{"formula": "Ti5CuBi3", "sg": "P6_3/mcm, no. 193", "xc": "r2SCAN", "Bi 6p orbital occupancy per atom": 3.7, "centre of gravity of the occupied Bi 6p states with respect to the Fermi energy [eV]": -3.84}
{"formula": "CuMg2Nb2O8", "sg": "C2/c, no. 15", "xc": "r²SCAN+U", "Cu 3d orbital occupancy per atom": 9.1, "occupied Cu 3d band centre relative to the VBM [eV]": -3.23, "Nb 4d orbital occupancy per atom": 2.5, "occupied Nb 4d band centre relative to the VBM [eV]": -3.73, "O 2p orbital occupancy per atom": 5.0, "occupied O 2p band centre relative to the VBM [eV]": -2.41}
{"formula": "AuRu2O3F6", "sg": "Cm, no. 8", "xc": "r2SCAN", "Au 5d orbital occupancy per atom": 9.1, "occupied Au 5d band centre relative to the VBM [eV]": -2.80, "Ru 4d orbital occupancy per atom": 5.5, "occupied Ru 4d band centre relative to the VBM [eV]": -4.65, "O 2p orbital occupancy per atom": 4.7, "occupied O 2p band centre relative to the VBM [eV]": -4.12}
{"formula": "Sc6NiIr5", "sg": "Cmmm, no. 65", "xc": "r2SCAN", "Sc 3d orbital occupancy per atom": 1.9, "centre of gravity of the occupied Sc 3d states with respect to the Fermi energy [eV]": -2.93, "Ni 3d orbital occupancy per atom": 8.9, "centre of gravity of the occupied Ni 3d states with respect to the Fermi energy [eV]": -2.01, "Ir 5d orbital occupancy per atom": 8.1, "centre of gravity of the occupied Ir 5d states with respect to the Fermi energy [eV]": -3.17}
{"formula": "PbAcO2I", "sg": "P21/m", "xc": "r²SCAN+rVV10", "Pb 6s orbital occupancy per atom": 1.8, "occupied Pb 6s band centre relative to the VBM [eV]": -5.54, "Pb 6p orbital occupancy per atom": 1.1, "occupied Pb 6p band centre relative to the VBM [eV]": -2.42, "Ac 6d orbital occupancy per atom": 1.3, "occupied Ac 6d band centre relative to the VBM [eV]": -2.46}
{"formula": "SrBeAsF", "sg": "P4/nmm, no. 129", "xc": "r2SCAN", "As 4s orbital occupancy per atom": 1.4, "occupied As 4s band centre relative to the VBM [eV]": -10.42, "As 4p orbital occupancy per atom": 4.1, "occupied As 4p band centre relative to the VBM [eV]": -2.48, "F 2p orbital occupancy per atom": 5.8, "occupied F 2p band centre relative to the VBM [eV]": -6.00}
{"formula": "MnSb2O6", "sg": "C2/m", "xc": "r²SCAN+U", "O 2p orbital occupancy per atom": 5.1, "centre of gravity of the occupied O 2p states with respect to the Fermi energy [eV]": -4.67}
{"formula": "Ta2WZn", "sg": "P4/mmm", "xc": "r2SCAN", "Ta 5d orbital occupancy per atom": 4.2, "centre of gravity of the occupied Ta 5d states with respect to the Fermi energy [eV]": -2.39, "W 5d orbital occupancy per atom": 5.1, "centre of gravity of the occupied W 5d states with respect to the Fermi energy [eV]": -2.39, "Zn 3d orbital occupancy per atom": 9.9, "centre of gravity of the occupied Zn 3d states with respect to the Fermi energy [eV]": -7.41}
{"formula": "CuTeF6", "sg": "P-1, no. 2", "xc": "r²SCAN+U", "Cu 3d orbital occupancy per atom": 9.1, "occupied Cu 3d band centre relative to the VBM [eV]": -3.95, "Te 5s orbital occupancy per atom": 1.8, "occupied Te 5s band centre relative to the VBM [eV]": -8.36, "Te 5p orbital occupancy per atom": 1.3, "occupied Te 5p band centre relative to the VBM [eV]": -6.54}
{"formula": "terbium hexaboride", "sg": "Pm-3m, no. 221", "xc": "r2SCAN", "Tb 5d orbital occupancy per atom": 1.7, "centre of gravity of the occupied Tb 5d states with respect to the Fermi energy [eV]": -4.75, "B 2p orbital occupancy per atom": 2.5, "centre of gravity of the occupied B 2p states with respect to the Fermi energy [eV]": -6.28}
{"formula": "C21H16Cl2O", "sg": "P-1, no. 2", "xc": "r²SCAN+rVV10", "Cl 3p orbital occupancy per atom": 5.1, "occupied Cl 3p band centre relative to the VBM [eV]": -3.73}
{"formula": "Ca2AcPaSe6", "sg": "R3, no. 146", "xc": "r²SCAN+rVV10", "Ac 6d orbital occupancy per atom": 1.8, "Ac 5f orbital occupancy per atom": 0.5, "occupied Ac 5f band centre relative to the VBM [eV]": -2.17, "Pa 6d orbital occupancy per atom": 2.7, "Pa 5f orbital occupancy per atom": 1.7, "occupied Pa 5f band centre relative to the VBM [eV]": -0.76}